Calculated properties

compound & symmetry & system & functional & Bader charge of Hg at the site nearest the fault plane [e] & dNN(Hg), site closest to fault plane [Å] & Bader charge on Hg in the bulk-like region far from the fault [e] & shortest bond length of Hg in the bulk-like region away from the fault [Å] & relaxation volume at a bulk-like site far from the fault plane [Å^3] \\
\hline
hexagonal ZnO & #186 & Hg substituting for Zn at an IDB*-type inversion domain boundary on (10-10), charge 0 & r2SCAN & 0.93 & 2.174 & 0.92 & 2.226 & 9.4 \\